Calculated properties

With DFT (PBE), we obtain for InCuAgPt [#47] (on the lattice of PtAgCuAl) a density of states N(E) averaged over approximately EF ± 0.2 eV of 0.347 states/eV per atom and a mean Fermi velocity ⟨vF⟩ of 7.782 10⁵ m/s.
With DFT (PBEsol), we obtain for hexagonal Na3Sb (-1.2% biaxial strain in the (11-20) plane) a lowest zone-center optical phonon frequency (negative if imaginary) of 45.23 cm^-1.